Computed values

When Ga5 La4 Y1 in P4/mmm, No. 123 is calculated with r²SCAN, the lattice constant a is 3.710 Å, the lattice constant c is 18.84 Å, the density is 6.357 g/cm³, the mean distance to the nearest neighbour is 3.203 Å and the shortest distance between two atoms is 3.086 Å.
We ran r²SCAN on the (110) surface plane of Cu1 Pt3 in P4/mmm, No. 123 (7.7 Å film) and found that its work function is 5.45 eV.
When the (110) surface of Pt3Pd2 in I4/mmm (7.8 Å film) is calculated with r²SCAN, the surface energy is 1.92 J/m².
When the neutral point defect H(i) in Al6 As3 In1 P4 in R3m, No. 160 (42-atom cell, from the pure elements) is calculated with N12 (remark: doubtful: it includes the strain energy of another functional's geometry), the defect formation energy is 1.79 eV.
When the (001) surface plane of Ni3 V2 in Cmcm, No. 63 (4.1 Å film) is calculated with MEAM (force field), the surface energy is 2.03 J/m².
We ran rVV10 on L21 ZrCo2Al and found that its net moment is 0.25 μB per atom. As measured, it has a saturation moment per atom of 0.152 μB (at 4.2 or 5 K).
When the (11-20) surface of Ir2PdNi in R-3m (5.4 Å film) is calculated with r²SCAN, the density of states within about 0.2 eV of the Fermi level is 1.624 states/eV per atom.
When the point defect Sn(Cu) in Cu1 F2 O2 in C2/m, No. 12 (25% Sn) is calculated with sX-LDA, the calculated widest gap near the Fermi level is 2.956 eV, the calculated gap between filled and empty levels is 2.956 eV, the net spin moment of the cell is 9 μB and the largest spin moment on one atom is 0.909 μB.
We ran HSE on the neutral point defect O(i) in Ca3 Cu1 O6 Rh1 in C2/c, No. 15 (44-atom cell) and found that its calculated gap between filled and empty levels is 1.292 eV, its net spin moment of the cell is 8 μB and its largest spin moment on one atom is 0.732 μB.
When a free-standing 2D crystal of S1 Se1 W1 in Pnnm, No. 58 (2 layers) is calculated with r2SCAN+D3(BJ), the mean distance to the nearest neighbour is 2.444 Å, the height between the outermost atoms is 9.860 Å and the mean spacing of the layers is 6.428 Å.
When Si substituting for Au in L10 AuCu in P4/mmm (1 in 16) is calculated with GGA-PBEsol, the density of states within about 0.4 eV of the Fermi level is 0.303 states/eV per atom.
When the (110) surface plane of Mg2 S2 Se1 Zn1 in Cmc2_1, No. 36 (6.0 Å film) is calculated with r2SCAN+D3(BJ)-ATM+SOC, the electron affinity is 3.00 eV.
When B4 Co1 Cr6 Fe1 in Amm2, No. 38 is calculated with r²SCAN, the density of states within about 0.4 eV of the Fermi level is 0.681 states/eV per atom.
When the (100) surface plane of Ag2 Ca1 Ga1 in Pnma, No. 62 (3.9 Å film) is calculated with LDA (remark: doubtful), the density of states within about 0.2 eV of the Fermi level is 0.503 states/eV per atom.
We ran HSE on Co1 Fe2 Ni3 in Cmmm, No. 65 (remark: doubtful: it includes the strain energy of another functional's geometry) and found that its energy of formation is -0.23 eV per atom.
When Al8 Cu1 Pt3 in C2/m, No. 12 is calculated with HSE, the density of states within about 0.4 eV of the Fermi level is 0.315 states/eV per atom.
We ran r²SCAN on the (10-10) surface plane of Ga1 Mg2 Ru1 in P6_3/mmc, No. 194 (14.9 Å film) and found that its work function is 3.61 eV.
We ran HSE on the point defect B(Al) in Al2 In2 N5 Sc1 in Imm2, No. 44 (1 in 10) (remark: doubtful: the cell isn't fully relaxed) and found that its substitution energy is 2.83 eV.
When the neutral point defect Mg(Ba) in Ba1 Mg2 Si2 Sr1 in P4mm, No. 99 (24-atom cell, from the pure elements) is calculated with GGA-PBEsol, the defect formation energy is 1.60 eV.
We ran PBEsol+DMFT on Ga1 Ge1 Mn1 in P4/nmm, No. 129 and found that its largest lasting moment of a d shell in the paramagnet is 2.399 μB and its largest instantaneous moment of a d shell is 2.895 μB.
When the (11-20) surface of Ag6Al in R-3 (3.8 Å film) is calculated with HSE, the calculated band gap is 0.00 eV.
When the (100) surface of Nb5W2 in I4/mmm (4.8 Å film) is calculated with HISS, the calculated band gap is 0.00 eV.
When the (110) surface of FeCoSb4 in P2/m (8.4 Å film) is calculated with LDA (remark: doubtful), the net moment is 0.07 μB per atom.
When Ga1 Mn1 Ru1 Ta1 in F-43m, No. 216 is calculated with r2SCAN-L, the density of states within about 0.2 eV of the Fermi level is 0.777 states/eV per atom, the mean Fermi velocity is 2.022 10⁵ m/s, the spin polarisation near the Fermi level is -88.91 % and the largest spin moment on one atom is 1.039 μB.